Calculations on Mn2InN [P4/nmm] with r²SCAN yield a density of 6.91 g/cm³, an energy above competing phases of 71 meV/atom, a cohesive energy of 3.73 eV/atom and a states at Fermi level of 0.52 per eV per atom.
With r²SCAN+rVV10, we obtain for rhombohedral In10 Mg1 S6 Se10 [R-3m] a density of 5.31 g/cm³, an energy above competing phases of 32 meV/atom and a cohesive energy of 3.47 eV/atom.
With HSE, we obtain for hexagonal Ga1 In1 Se1 Te1 [P-6m2] a calculated least direct gap of 1.05 eV and a calculated band gap with spin-orbit coupling of 0.94 eV.
Calculations on rhombohedral Al1 O3 Sc1 [R3c] with HSE yield a magnetic moment of 0.00 μB/atom.
With r²SCAN, we obtain for a (010)-oriented surface of orthorhombic Co3 Pt4 Si1 [Cmmm] an adsorption energy of whole H2O in r2SCAN of -0.41 eV.
Calculations on cubic Cs3 Rb1 Te1 [Pm-3m] with HSE yield a calculated band gap of 0.00 eV.
Calculations on monoclinic Al1 Li1 P2 S6 [C2] with DD-r²SCANH yield a calculated band gap of 4.24 eV.
With r²SCAN, we obtain for Ca2LaYGa2O8 [Pmc21] a shear modulus of 51 GPa and a Young's modulus of 135 GPa.
Calculations on a (111)-oriented surface of double perovskite Ca2MgTeO6 with r²SCAN yield a surface energy of 1.53 J/m2.
With r²SCAN+rVV10, we obtain for a (10-11)-oriented surface of hexagonal Au3 Sn1 [P63/mmc] a surface energy of 0.85 J/m2.
Calculations on the (201) surface of LuFe4P2 [P42/mnm] with r²SCAN yield a surface energy of 1.78 J/m2.
With r²SCAN, we obtain for a (102)-oriented surface of tetragonal Cd1 Mg1 Te4 Zn2 [I-42m] a surface energy of 0.31 J/m2.
Calculations on triclinic Ag2 Te1 [P1] with r²SCAN+rVV10 yield a magnetic moment of 0.00 μB/atom.
With HSE, we obtain for tetragonal Na3 Nb1 O4 [P4122] a calculated band gap of 5.48 eV.
With r²SCAN+rVV10, we obtain for a (01-13)-oriented surface of trigonal Cd3 Se2 Te1 [P3m1] a surface energy of 0.47 J/m2.
With r²SCAN+rVV10, we obtain for GdIn17SnSe8S9 [P3m1] (remark: the magnetic order is undecided) a largest atomic moment of 6.96 μB, a magnetisation of 0.07 T and a lead of parallel spins over the best other order of 0.0 meV per magnetic atom.
With r²SCAN, we obtain for tetragonal La5 Pd1 Te4 [I4/m] a volume of 33.3 Å³/atom.
With HSE, we obtain for tetragonal Ac8 Pd9 Se12 [I-42d] a calculated band gap of 1.26 eV.
With r²SCAN, we obtain for hexagonal Al1 C2 Ta1 Zr2 [P63/mmc] a volume of 15.0 Å³/atom.
With r²SCAN, we obtain for tetragonal Bi1 Ta2 Ti1 [P4/nmm] a magnetic moment of 0.00 μB/atom.
With r²SCAN+rVV10, we obtain for monoclinic Br6 K3 Sc1 [C2/c] a formation energy of -1.98 eV/atom.
With r²SCAN, we obtain for a H_i center in triclinic Li1 N16 Ti8 Zn7 [P1] a binding energy of one added H atom of 1.65 eV, a volume that one added H atom takes up of 4.5 Å³ and a change of the cell's net moment with one H atom added of -0.64 μB.
With r²SCAN, we obtain for tetragonal Br1 I4 K1 Sn2 [I4/mcm] a density of 4.75 g/cm³, an energy above competing phases of 18 meV/atom and a cohesive energy of 2.59 eV/atom.
Calculations on tetragonal Co2 Ni7 Si3 [P4/mmm] with r²SCAN (remark: the magnetic order is undecided) yield a largest atomic moment of 1.37 μB, a magnetisation of 0.00 T, a size of the spin polarisation at Fermi level of 0.00 % and a lead of parallel spins over the best other order of -2 meV per magnetic atom.